r2SCAN predicts that a B atom occupying a N lattice site (site 3 of 3) in Ta₅HfN₆ (#164) (site fraction 1/24) has a lattice constant a of 2.947 Å, a lattice constant c of 17.59 Å, a mean distance from the doped site to its 6 nearest neighbours of 2.267 Å and a change in volume per atom of 0.877 %.
rVV10 gives a sheet of Li2TeCl6 (P-31m) (1 layer) a hole mass (harmonic mean over directions) of 2.370 m_e.
MACE-MPA-0 (machine-learned potential) predicts that a (100)-oriented surface of Rh₂EuGe₂ (#139) (d_slab = 8.2 Å) has a surface energy of 1.21 J/m².
vdW-DF3-opt2 predicts that a (010)-oriented surface of SnCdTlKTe₄ (#23) (d_slab = 16.8 Å) has a calculated band gap of 1.21 eV.
PBEsol gives Ag₃Pt₂Sc₃ (#189) a bulk modulus of 111 GPa.
r2SCAN predicts that a Zr atom occupying a Ga lattice site in Ga₂Se₂Te (#109) (site fraction 1/12) has a lattice constant a of 7.384 Å, a lattice constant c of 10.97 Å, a mean distance from the doped site to its 4 nearest neighbours of 2.647 Å and a change in volume per atom of 2.605 %.
LDA gives a neutral P vacancy (site 3 of 5) in In5AlNP5 (Cm) (24-atom cell, from the pure elements) a formation energy of 2.41 eV.
PBEsol predicts that a (110)-oriented surface of Pd₂ZrMg (#123) (d_slab = 4.5 Å) has a density of states within about 0.2 eV of the Fermi level of 0.588 states/eV per atom.
PBEsol predicts that a Se atom occupying a Ga lattice site in indium gallium zinc oxide (#160) (site fraction 1/4) has a net spin moment of the cell of 0.999 μB and a largest spin moment on one atom of 0.399 μB.
PBEsol predicts that a Sr atom occupying a Ta lattice site (7-fold site) in Ta₃B₄ (#71) (site fraction 1/15) has a density of states within about 0.4 eV of the Fermi level of 0.233 states/eV per atom.
GLLB-SC gives Sn₄HfSe₁₀ (#164) a calculated widest gap near the Fermi level of 1.138 eV and a calculated gap between filled and empty levels of 1.138 eV.
MN15-L predicts that GaFe₅P (#123) has a density of states within about 0.4 eV of the Fermi level of 0.629 states/eV per atom, a spin polarisation near the Fermi level of -45.31 % and a largest spin moment on one atom of 2.837 μB.
r2SCAN+SOC gives Pb substituting for Ge in V5BGe3 (P63/mcm) (8.33% Pb) a density of states within about 0.4 eV of the Fermi level of 0.718 states/eV per atom.
r2SCAN gives a (110)-oriented surface of CuNiTe (#216) (d_slab = 10.2 Å) a work function of 4.84 eV.
r2SCAN gives a film with its surfaces parallel to the (100) planes of Ni₅Rh₄ (parent-cubic {110} orientation, thickness of about 8 Å, with replacement of the outermost nickel by platinum) (remark: doubtful) a work function of 4.52 eV.
r2SCAN gives PtPd6Cd (P4/mmm) a lattice constant a of 3.933 Å, a lattice constant c of 8.007 Å, a density of 12.69 g/cm³, a mean distance to the nearest neighbour of 2.780 Å and a mean distance from Cd to its 12 nearest neighbours of 2.815 Å.